DFT results

amorphous InGaZnO4 (cooled at 3 K/ps), O atom (bonded to 2 In, 1 Ga and 1 Zn; 2.76 Å from the defect) at interstitial H (charge +1; as a hydroxyl; nearest metals Zn at 2.3 Å, Ga at 2.4 Å, Zn at 2.4 Å, In at 2.6 Å and Zn at 2.7 Å) / HSE06 on r2SCAN geometries (remark: such values missed their lab check; a learned potential made the glass; the sign means little, as η is near 1) / quadrupole coupling C_Q of ¹⁷O 1.93 MHz
a-In-Ga-O (cation ratio In:Ga = 1:1), O atom (bonded to 2 In and 1 Ga; 2.83 Å from the defect) at an O vacancy (charge 0; the missing O was bonded to 1 In and 2 Ga; nearest metals Ga at 1.5 Å, Ga at 1.6 Å, In at 2.3 Å, In at 3.5 Å and Ga at 3.6 Å) / DFT-r2SCAN (remark: such values missed their lab check; a learned potential made the glass; includes a lasting rearrangement of the glass) / quadrupole coupling C_Q of ¹⁷O 5.86 MHz / field-gradient asymmetry η 0.36
amorphous indium gallium zinc oxide with an atomic ratio of In:Ga:Zn = 2:1:2, O atom (bonded to 2 In and 2 Zn; 3.70 Å from the defect) at interstitial H (charge -1; as a hydroxyl; nearest metals Ga at 2.5 Å, Ga at 2.6 Å, Zn at 2.7 Å, Zn at 2.7 Å and Zn at 3.0 Å) / HSE06 on r2SCAN geometries (remark: such values missed their lab check; a learned potential made the glass; it may ionize in a larger cell; metals trap two of the electrons, and in HSE06 such forms are almost never as stable as charge +1; includes a lasting rearrangement of the glass) / quadrupole coupling C_Q of ¹⁷O -1.84 MHz
amorphous indium gallium zinc oxide with an atomic ratio of In:Ga:Zn = 2:2:1, O atom (bonded to 2 In and 1 Ga at 1.83 to 2.13 Å), melt-quench model no. 4, without defects / LAK on r2SCAN geometries (remark: such values missed their lab check; a learned potential made the glass) / quadrupole coupling C_Q of ¹⁷O 5.40 MHz
amorphous indium gallium zinc oxide with an atomic ratio of In:Ga:Zn = 10:1:1, O atom (bonded to 3 In at 2.07 to 2.26 Å), melt-quench model no. 1, without defects / r2SCAN with semicore states (remark: such values missed their lab check; a learned potential made the glass) / quadrupole coupling C_Q of ¹⁷O 2.38 MHz
amorphous In-Ga-Zn oxide (In:Ga:Zn = 1:3:2), O atom (bonded to 1 Ga and 2 Zn at 1.81 to 2.02 Å), defect-free, quenched sample 3 / DFT-r2SCAN (remark: such values missed their lab check; a learned potential made the glass) / quadrupole coupling C_Q of ¹⁷O 3.42 MHz / field-gradient asymmetry η 0.88
amorphous indium gallium zinc oxide with an atomic ratio of In:Ga:Zn = 2:1:1, O atom (bonded to 3 In and 1 Zn at 2.08 to 2.25 Å), melt-quench model no. 4, without defects / r2SCAN with semicore states (remark: such values missed their lab check; a learned potential made the glass) / quadrupole coupling C_Q of ¹⁷O -2.63 MHz
amorphous indium gallium zinc oxide with an atomic ratio of In:Ga:Zn = 1:2:1, O atom (bonded to 1 In and 3 Zn; 3.28 Å from the defect) at an O vacancy holding one H (charge -1; as H on metal; the missing O was bonded to 1 In, 1 Ga and 1 Zn; nearest metals In at 2.0 Å, Zn at 2.1 Å, Ga at 2.6 Å, Ga at 3.2 Å and Zn at 3.5 Å) / LAK on r2SCAN geometries (remark: such values missed their lab check; a learned potential made the glass; metals trap two of the electrons, and in HSE06 such forms are almost never as stable as charge +1; includes a lasting rearrangement of the glass) / quadrupole coupling C_Q of ¹⁷O -1.50 MHz
a-In-Ga-O (cation ratio In:Ga = 3:1), O atom (bonded to 3 In and 1 Ga; to 2 In and 1 Ga without the defect; 2.70 Å from the defect) at an O vacancy (charge +2; the missing O was bonded to 4 In and 1 Ga; nearest metals Ga at 2.2 Å, In at 2.2 Å, In at 2.4 Å, In at 2.5 Å and In at 2.6 Å) / HSE06 on r2SCAN geometries (remark: such values missed their lab check; a learned potential made the glass; includes a lasting rearrangement of the glass) / quadrupole coupling C_Q of ¹⁷O 2.87 MHz
amorphous In2O3, O atom (neighbours In at 2.13 Å (which has 5 O), In at 2.24 Å (5 O), In at 2.29 Å (5 O), In at 2.52 Å (6 O); 2.71 Å from the defect) at an O vacancy (charge +2; the missing O was bonded to 3 In; nearest metals In at 2.2 Å, In at 2.4 Å, In at 2.6 Å, In at 3.2 Å and In at 3.6 Å) / LAK on r2SCAN geometries (remark: such values missed their lab check; a learned potential made the glass) / quadrupole coupling C_Q of ¹⁷O -3.26 MHz / field-gradient asymmetry η 0.84
amorphous indium gallium zinc oxide with an atomic ratio of In:Ga:Zn = 5:1:6, O atom (bonded to 2 In and 1 Zn; 3.79 Å from the defect) at interstitial H (charge -1; as a hydroxyl; nearest metals Zn at 2.4 Å, Zn at 2.5 Å, Zn at 2.5 Å, Ga at 2.7 Å and In at 2.8 Å) / HSE06 on r2SCAN geometries (remark: such values missed their lab check; a learned potential made the glass; it may ionize in a larger cell; metals trap two of the electrons, and in HSE06 such forms are almost never as stable as charge +1; includes a lasting rearrangement of the glass) / quadrupole coupling C_Q of ¹⁷O 4.79 MHz
amorphous In-Ga-Zn oxide (In:Ga:Zn = 3:1:2), O atom (bonded to 2 In, 1 Ga and 1 Zn at 1.88 to 2.39 Å), defect-free, quenched sample 5 / HSE06 on r2SCAN geometries (remark: such values missed their lab check; a learned potential made the glass) / quadrupole coupling C_Q of ¹⁷O 3.73 MHz